Simulation summary

a-SiMgOx (Si:Mg = 65:35) by r²SCAN with HSE06's shift (remark: a learned potential made the glass) -> calculated Tauc band gap 6.259 eV, RI at 633 nm 1.557
a-SiNaOx (Si:Na = 70:30) by r²SCAN with HSE06's shift (remark: a learned potential made the glass) -> calculated Tauc band gap 6.004 eV, RI at 633 nm 1.482
a-TaNbHfOx (Ta:Nb:Hf = 58:28:14) by r²SCAN with HSE06's shift (remark: a learned potential made the glass) -> calculated Tauc band gap 4.339 eV, RI at 633 nm 2.115
amorphous Al51Ba27Si16Hf6 oxynitride with 36% N by r²SCAN with HSE06's shift (remark: a learned potential made the glass) -> calculated Tauc band gap 4.182 eV, RI at 633 nm 1.879
a-Al-B-O-N (cation ratio Al:B = 52:48, N/(N+O) = 0.49) by r²SCAN with HSE06's shift (remark: a learned potential made the glass) -> calculated Tauc band gap 4.641 eV, RI at 633 nm 1.810
a-SiSrAlBOx (Si:Sr:Al:B = 56:23:15:6) by r²SCAN with HSE06's shift (remark: a learned potential made the glass) -> calculated Tauc band gap 6.481 eV, RI at 633 nm 1.562
amorphous Hf39Y23Ta22Zr16 oxide by r²SCAN with HSE06's shift (remark: a learned potential made the glass) -> calculated Tauc band gap 4.941 eV, RI at 633 nm 2.103
a-ZrBiNbTaOx (Zr:Bi:Nb:Ta = 63:26:6:5) by r²SCAN with HSE06's shift (remark: a learned potential made the glass) -> calculated Tauc band gap 4.024 eV, RI at 633 nm 2.275